Simulation summary

We ran ωB97M-V/SMD//B3LYP-D4 on the second transition state in the aqueous cleavage of the Ti-O bond of TiF3-OSi(OH)3 (a cluster model of a silicate of Ti) by HF2⁻ (3 further explicit waters, etchant at 1 mol/L, a path on which the metal first binds the new group; at this point: Ti-F forms) and found that its Ti-O WBO (bond to leaving group) is 0.93, its intrinsic atomic orbital (IAO) charge on the Ti center is 1.65 e, its intrinsic atomic orbital (IAO) charge of the departing oxygen is -0.89 e and its forming-bond Ti–F Wiberg index is 0.05.
We ran r²SCAN on an O atom (bonded to 2 In and 2 Ga; 3.70 Å from the defect) at an O vacancy holding one H (charge +1; as H on metal; the missing O was bonded to 2 In and 1 Ga; nearest metals In at 2.0 Å, Ga at 2.0 Å, In at 2.1 Å, Ga at 3.2 Å and Zn at 3.6 Å) in amorphous multicomponent oxide with In, Ga and Zn cations in a mole ratio of 2:1:2 (remark: such values missed their lab check; a learned potential made the glass; includes a lasting rearrangement of the glass) and found that its ¹⁷O quadrupole coupling C_Q (eQV_zz/h) is 3.79 MHz and its EFG tensor asymmetry is 0.27.
When the reaction SiH2Cl2* → SiHCl2* + H* on Sc/Si-terminated ScSi(010) (axes c < a < b) is calculated with harmonic transition-state theory on optB88-vdW//rev-vdW-DF2 (remark: the same calculation in rev-vdW-DF2 missed its lab check on barriers; a much lower path may exist; it probably has a faster way to split; DFT didn't follow the whole path; a reactant or product has no intact minimum), the decadic logarithm of the forward rate coefficient in s⁻¹ at 200 °C is -4.9, the decadic logarithm of the forward rate coefficient in s⁻¹ at 300 °C is -1.8, the decadic logarithm of the forward rate coefficient in s⁻¹ at 400 °C is 0.4 and the reactive sticking coefficient at 300 °C (log10) is 0.0.
When an interstitial potassium atom (K_i) in ordered Hf0.5Zr0.5O2 in Cmmm, no. 65 (under the most favourable growth conditions for the dopant, Δμ_K = -0.03 eV relative to the elemental phase) is calculated with r²SCAN with HSE06 band edges (remark: a lower state may be missing; the host itself is unstable; the chemical potentials are unsure; not checked against measurements), the formation energy at the VBM for charge state +1 is 0.81 eV and the formation energy with the Fermi level at midgap is 3.46 eV.
When an O atom (bonded to 2 Ga and 1 Zn; 3.85 Å from the defect) at interstitial H (charge -1; as a hydroxyl; nearest metals Ga at 2.4 Å, Zn at 2.4 Å, In at 2.5 Å, In at 2.8 Å and Ga at 3.3 Å) in amorphous InGaZnO4 (cooled at 3 K/ps) is calculated with LAK on r²SCAN geometries (remark: such values missed their lab check; a learned potential made the glass; it may ionize in a larger cell; metals trap two of the electrons, and in HSE06 such forms are almost never as stable as charge +1; includes a lasting rearrangement of the glass; the sign means little, as η is near 1), the ¹⁷O quadrupole coupling C_Q (eQV_zz/h) is -5.05 MHz.
When the (10-10) surface of GaN, capped with one NH2 per top-layer Ga and one H per top-layer N, in which 1.0 NH2 per nm² have been replaced by Br (A = 0.99 nm² per surface cell) is calculated with HSE06//r²SCAN+rVV10, the highest occupied state of the slab's upper half relative to the vacuum level is -6.33 eV and the LUMO level of the upper half of the slab relative to vacuum is -2.57 eV.
When surface decomposition of MoOCl3* to MoOCl2* + Cl* on the Si termination of Mo5Si3(110) is calculated with harmonic transition-state theory on optB88-vdW//rev-vdW-DF2 (remark: the same calculation in rev-vdW-DF2 missed its lab check on barriers; a bond is so stretched that an adsorbate may be little more than its pieces; the barrier may be too low, as DFT didn't follow the whole path), the decadic logarithm of the forward rate coefficient in s⁻¹ at 200 °C is 10.8, the decadic logarithm of the forward rate coefficient in s⁻¹ at 300 °C is 11.1 and the decadic logarithm of the forward rate coefficient in s⁻¹ at 400 °C is 11.3.
When a Zn atom (bonded to 4 O; 2.81 Å from the defect) at an O vacancy (charge +2; the missing O was bonded to 2 In and 2 Zn; nearest metals Zn at 2.1 Å, In at 2.2 Å, In at 2.6 Å, Zn at 2.8 Å and Zn at 3.1 Å) in amorphous multicomponent oxide with In, Ga and Zn cations in a mole ratio of 5:1:6 is calculated with r²SCAN (remark: such values missed their lab check; a learned potential made the glass), the C_Q(⁶⁷Zn) is 44.2 MHz and the EFG tensor asymmetry is 0.48.